Simulation summary

Q: What does r²SCAN give for Mg on Ga's site next to Mn on Ga's site in wurtzite GaN (space group P63mc) (charge -1, Cs symmetry, atom: the defect's Mg, with 4 N as neighbours)?
A: The on-site force constant (stiffest axis, with all other atoms held) is 14.4 eV/Å², the on-site force constant (middle axis, with all other atoms held) is 13.1 eV/Å² and the on-site force constant (softest axis, with all other atoms held) is 12.0 eV/Å².

Task: estimate the GGA-PBEsol result for Bi on Ta's site at the ⟨100⟩ edge dislocation in Ta (space group Im-3m) (Burgers vector ⟨100⟩, line along ⟨011⟩, glide plane (011), one defect per 9.3 Å of line).
Answer: distance from Bi to its nearest atom (at the core) 2.78 Å, Löwdin charge of Bi (at the core) -0.08 e, distance of its best site from the core's centre 2.4 Å and excess Voronoi volume of its best site in the clean core 15.1 %

Task: estimate the optB88-vdW//rev-vdW-DF2 result for the reaction AlH(CH3)2* → Al(CH3)2* + H* on Al-terminated Al3Ti(110) precovered with 15.0 F per nm² (1.4 nm² cell) (remark: this method puts whole depositions too far uphill; the surface itself rearranges; an adsorbed state may be short-lived; the layer has a lower arrangement that the search missed; may include a further rebuilding of the surface).
Answer: reaction energy (each species adsorbed separately) -1.24 eV

Q: What does r2SCAN on r2SCAN+rVV10 geometries give for an isolated slab with 8 metal-atom layers built from bulk P42/nmc Hf0.5Zr0.5O2 in the (100) orientation (indexed on a 3.6 × 3.6 × 5.2 Å cell, Hf and Zr in alternate planes, with 3 HCl taken up on each face per 37 Å² cell) (remark: not checked against measurements; some molecules are loosely bound and turn easily; sensitive to the arrangement of H)?
A: The magnitude of the difference between its faces' vacuum levels is 0.00 eV.

Task: estimate the r²SCAN result for PtAl2 (space group Fm-3m) (fluorite-type structure, in shear on (110) along [1-10], other stresses relaxed) (remark: past the first instability in r2SCAN).
Answer: strain energy (at 35% shear strain) 243.8 meV/atom, strain energy (at 38.5% shear strain) 305.1 meV/atom, strain energy (at 42% shear strain) 379.3 meV/atom and strain energy (at 42.9% shear strain) 404.9 meV/atom

Q: What does r2SCAN+rVV10 give for an F atom (bonded to Pt of the surface) of the adsorbed product of the step WF6 → WF5* + F* on bare Pt(111) (coverage 0.94 per nm²) (remark: the program warned about the relaxation's electronic state; the product may have lower forms)?
A: The bond length F-Pt (to the surface) is 1.94 Å and the height above the adsorbate-free surface's top heavy atom is 2.0 Å.

Task: estimate the rev-vdW-DF2 result for Si/Ti-terminated TiSi(210) with B in a subsurface interstitial position (axes b < c < a, 1.0 B atoms/nm², most stable site up to 2.15 Å deep) (remark: run without spin, though it may be magnetic; a host atom moved far off its site).
Answer: height of B above the clean surface's top atoms -1.27 Å, distance from B to the nearest Si 2.04 Å, distance from B to the nearest Ti 2.31 Å and Bader charge of B -1.61 e

Task: estimate the DD-r2SCAN result for Mg on Hf's site next to a vacancy of O in monoclinic HfO2 (space group P21/c) (on the O site with 3 Hf neighbours at a mean 2.08 Å, net spin 0 μB at charge 0 and 1 μB at charge -1, in a metastable form at charge 0) (remark: the host also self-traps holes; such values missed their lab check).
Answer: emission width at 0 K (hole capture at charge -1) 0.53 eV

Task: estimate the LC-ωPBE-D3(BJ)/SMD//B3LYP-D4 with no outer waters result for the aqueous conversion of [Ca(C2H4NO2)(OH)(H2O)5] (capped trigonal prismatic, singlet, ligand bound by 1 carboxyl O) to [Ca(C2H4NO2)(OH)(H2O)4] (capped trigonal prismatic, singlet, ligand bound by 1 amine N and 1 carboxyl O) (balanced by liquid water; ligand, in any protonation state: glycinate) (remark: not checked against measurements).
Answer: standard Gibbs energy change at 25 °C -9.8 kJ/mol

Task: estimate the G0W0@ωB97X-D3(BJ)//ωB97X-D3(BJ) result for gaseous Rh(C5Me5)(C2H4) (name: (ethylene)(pentamethylcyclopentadienyl)rhodium) (remark: not checked against measurements).
Answer: binding energy of occupied level 13 (counted from the highest, with levels of like energy grouped) 13.8 eV, binding energy of occupied level 14 (counted from the highest, with levels of like energy grouped) 14.0 eV, binding energy of occupied level 15 (counted from the highest, with levels of like energy grouped) 14.5 eV, binding energy of occupied level 16 (counted from the highest, with levels of like energy grouped) 14.7 eV, binding energy of occupied level 17 (counted from the highest, with levels of like energy grouped) 15.0 eV and binding energy of occupied level 18 (counted from the highest, with levels of like energy grouped) 15.5 eV

Q: What does harmonic transition-state theory on r2SCAN+rVV10//rev-vdW-DF2 give for the reaction (CH3)2NNH2* → N(CH3)2* + NH2* on Ru(0001) precovered with 1.3 dmbd per nm² (1.59 nm² cell, dmbd: 2,3-dimethylbutadiene) (remark: the same calculation in rev-vdW-DF2 missed its lab check on clean surfaces' barriers; may be too fast, as any rise to the separated fragments isn't counted)?
A: The log10 of the forward rate constant in s⁻¹ (200 °C) is 9.4, the log10 of the forward rate constant in s⁻¹ (300 °C) is 10.0 and the log10 of the forward rate constant in s⁻¹ (400 °C) is 10.5.

Q: What does HSE give for the F_{O}–Li_{Ga} complex in beta-Ga2O3 (space group C2/m) (charge 0, spin 1/2, on the Ga site with 4 O at a mean 1.84 Å and the O site with 3 Ga at a mean 1.91 Å, about C1 symmetry, nucleus: F with 1 Li at 1.93 Å and 2 Ga at 2.02 to 2.03 Å, part of the defect, 3.01 Å from the atom with the most spin)?
A: The net spin on the atom (in its Voronoi cell) is 0.001 electrons and the net p spin on the atom (in its PAW sphere) is 0.001 electrons.

Q: What does r2SCAN+rVV10 give for the removal of one surface atom as NH3(g) on F/NH-terminated β-Si3N4(0001) (6.0 F/nm², 6.0 NH/nm²) after adsorption of 4.0 HF/nm² (1.50 nm² cell) (remark: not checked against measurements; a rebuilt layer, which a real surface needn't reach; an upper bound)?
A: The removal energy (at the easiest site found, with any ligands taken from the surface) is 0.92 eV.

Q: What does rev-vdW-DF2 give for an ordered monolayer of the phosphonic acid C18H39O3P (R-PO(OH)2 → RPO3H* + H*, R = octadecyl, H* on a surface anion) on hexagonal La2O3, clean (0001) surface (3.74 molecules per nm², 2 per cell) (remark: this kind of calculation missed its lab check; protons moved, so the layer isn't quite the equation's product; includes a rearrangement of the surface)?
A: The monolayer thickness (from the uncoated surface's top atom to the molecules', not counting H) is 17.3 Å.

Q: What does r2SCAN+rVV10 give for a surface In atom (bonded to 5 O; 3.8 Å below the adsorbate-free surface's top heavy atom) beside the adsorbed product of the step O-H* + O-AlCl2* → (O)2AlCl* + HCl (earlier: AlCl3 monomer binds at O-H and loses Cl as HCl) on amorphous InGaZnO4 with 6.9 OH per nm² (coverage 0.86 per nm²) (remark: one small patch, and a learned potential made the glass; the surface is metastable, as it has a lower form; the product may have lower forms)?
A: The shortest bond length In-O is 2.08 Å and the longest bond length In-O is 2.28 Å.

Task: estimate the PBEsol on HSE06 geometries result for Hf on Al's site next to Zr on Al's site in α-Al2O3 (space group R-3c) (charge -1, spin 1/2, about C1 symmetry, nucleus: Al with 6 O at 1.82 to 1.99 Å, 3.23 Å from the atom with the most spin).
Answer: quadrupole coupling eQVzz/h of ²⁷Al -4.25 MHz and net spin on the atom (in its Voronoi cell) 0.008 electrons

Task: estimate the PBEsol on r2SCAN geometries result for an extra Re atom in amorphous Mo2C (relaxed from the largest voids, mean over sites) (remark: not checked against measurements; a learned potential made the glass).
Answer: solution energy (against bulk Re) 1.21 eV

Task: estimate the ωB97M-V//ωB97X-D3(BJ) result for gaseous La(OAc)3 (name: tris(acetato)lanthanum) (remark: the ion is at best metastable).
Answer: La 6s share of the extra electron's orbital in the relaxed anion 39 %, La 5d share of the extra electron's orbital in the relaxed anion 23 %, share of the extra electron's orbital in the relaxed anion that lies outside the free atoms' occupied shells 33 % and root-mean-square radius of the extra electron's orbital in the relaxed anion 3.2 Å

Q: What does RPBE//r2SCAN+rVV10 give for the reaction OH(surface) + HBr(g) → Br(surface) + H2O(g) on hydroxylated monoclinic ZrO2(001), with 7.5 bridging OH per nm², after replacing 0.9 OH per nm² by Br (1.07 nm² cell) (remark: not checked against measurements)?
A: The mean reaction energy (from zero up to this coverage) is 0.09 eV.

Task: estimate the harmonic transition-state theory on rev-vdW-DF2 result for the reaction Al(CH3)2(Cp)* → Al(CH3)2* + (Cp)* on Al/Ir-terminated IrAl(110) (remark: this method missed its lab check on barriers; an adsorbate's ring lies on the surface, and has nearly left its metal).
Answer: log10 of the forward rate constant in s⁻¹ (200 °C) 7.5, log10 of the forward rate constant in s⁻¹ (300 °C) 8.6 and log10 of the forward rate constant in s⁻¹ (400 °C) 9.4

Q: What does r²SCAN give for O trapped at a vacancy of Ti in RuTi (space group Pm-3m) (O next to 1 Ru and 4 Ti, one Ru atom moved from its own site to a site of Ti)?
A: The Bader charge of O is -1.27 e and the Bader volume of O is 9.8 Å³.

Task: estimate the harmonic transition-state theory on optB88-vdW//rev-vdW-DF2 result for the surface step Ir(CO)* → Ir* + CO* on the Si-terminated (011) facet of IrSi (axis convention b < a < c) at 15.3 Si/nm² precoverage (1.57 nm² cell) (remark: the same calculation in rev-vdW-DF2 missed its lab check on clean surfaces' barriers; the surface itself rearranges; an adsorbed state may be short-lived; the barrier may be far too high, as the path may not begin at the reactant's lowest pose; the layer is metastable; only an estimate, as no saddle converged).
Answer: log10 of the backward rate constant in s⁻¹ (300 °C, per site at unit coverages) 11.0

Task: estimate the HSE result for the Ti_{Si}–H_{i} complex in 4H-SiC (on the quasi-cubic site of Si, net spin 0 μB at charge +1 and 1 μB at charge 0) (remark: one charge is never the lowest (negative U); such barriers missed their lab check, and real ones can be far lower).
Answer: Marcus capture barrier (electron capture at charge +1) 0.06 eV

Q: What does PBEsol on r2SCAN geometries give for solute Os atoms in HfN (space group Fm-3m) (rich limits set by the pure elements or spontaneous vacancies, ignoring other compounds) (remark: the same calculation in r2SCAN missed its lab check)?
A: The equilibrium activation energy of diffusion by Hf vacancies, from its most stable site (Hf-rich) is 4.91 eV, the equilibrium activation energy of diffusion by N vacancies, from its most stable site (Hf-rich) is 3.16 eV, the equilibrium activation energy of diffusion by Hf vacancies, from its most stable site (N-rich) is 2.65 eV and the equilibrium activation energy of diffusion by N vacancies, from its most stable site (N-rich) is 8.50 eV.

Task: estimate the r2SCAN with HSE06 band edges result for the Rh_{Mg} defect in MgZn3Se4 (space group P-43m) (an ordered alloy) (remark: less sure for a partly filled d or f shell; a charge may not be stable; the host's gap may be too narrow).
Answer: transition level above valence band (+2/+1) 0.28 eV and transition level below conduction band (+2/+1) 2.36 eV

Task: estimate the r²SCAN result for a-C:H (36% H) containing one added Ge atom (charge 0, mean over cells) (remark: the glass is a bond-switching model; an electronic state is unsure).
Answer: Bader charge of Ge (at the transition state of migration) 0.51 e, net spin moment (at the transition state of migration) 0.0 μB, distance from Ge to its nearest atom (at the transition state of migration) 1.86 Å and strain energy of the glass (at the transition state of migration) 2.38 eV

Q: What does binary-encounter-Bethe (BEB) theory on G0W0 levels//ωB97X-D3(BJ) give for gaseous SiH2(OMe)2 (name: dimethoxysilane) (remark: this method missed its lab check)?
A: The peak total electron-impact ionization cross section is 12.9 Å².

Task: estimate the HSE result for an O atom (bonded to 3 Al at 1.77 to 1.80 Å; 2.5 Å from the defect's centre; 3.7 Å into the amorphous Al2O3 from the interface) at interstitial O (charge -2; 2.8 Å into the amorphous Al2O3 from the interface) in a stack of amorphous Al2O3 on amorphous InGa3Zn2O8 (remark: one small model of the interface; includes a wider rearrangement of the stack).
Answer: intrinsic-atomic-orbital (IAO) charge of O (ground state) -0.90 e

Q: What does rev-vdW-DF2 give for the reaction 1/14 Mo5Si3(s) + Si2Cl6(g) → 5/14 MoSi2(s) + 3/2 SiCl4(g) (remark: not checked against measurements)?
A: The electronic reaction energy is -0.37 eV, the reaction free energy with each gas at 1 bar (200 °C) is -0.63 eV, the reaction free energy with each gas at 1 bar (300 °C) is -0.67 eV and the reaction free energy with each gas at 1 bar (400 °C) is -0.71 eV.

Task: estimate the HSE result for an N vacancy near the interface of pseudomorphic Al0.5Ga0.5N on GaN(0001) (6.1 Å into the Al0.5Ga0.5N from interface 1, the Ga face, (0001), of GaN against Al0.5Ga0.5N, at a site bonded to 2 Al + 2 Ga) (remark: one site in one model; one charge is only metastable; this method missed its lab check).
Answer: transition level above valence band of GaN (+1/0) 3.30 eV, transition level below conduction band of GaN (+1/0) -0.08 eV, transition level above valence band of Al0.5Ga0.5N (+1/0) 3.53 eV, transition level below conduction band of Al0.5Ga0.5N (+1/0) 0.62 eV, transition level above valence band of GaN (0/-1) 3.56 eV and transition level below conduction band of GaN (0/-1) -0.35 eV

Task: estimate the r2SCAN+rVV10 result for a short-circuited TiN(111)/Hf0.5Zr0.5O2(001)/TiN(111) capacitor with a polar Pca2_1 film and Ti-terminated electrodes (8 cation planes thick, ordered alloy, rock-salt TiN strained to fit the film, abrupt single-domain model, polarization counted from cubic fluorite, with Sc in place of all the outermost cations and 1/2 O removed for each outermost cation at its top interface, polarized toward the top interface, planes counted from the interface that the polarization points away from) (remark: not checked against measurements; the film became distorted at an interface).
Answer: mean cation Bader charge in cation plane 1 2.18 e, mean cation Bader charge in cation plane 2 2.67 e, mean cation Bader charge in cation plane 3 2.67 e, mean cation Bader charge in cation plane 4 2.67 e, mean cation Bader charge in cation plane 5 2.67 e and mean cation Bader charge in cation plane 6 2.67 e

Task: estimate the PBEsol on r2SCAN geometries result for Fe on Ni's site in Ni2Si (space group Pnma) (the lowest of the inequivalent sites) (remark: not checked against measurements).
Answer: solution energy (against bulk Fe and bulk Ni) 0.42 eV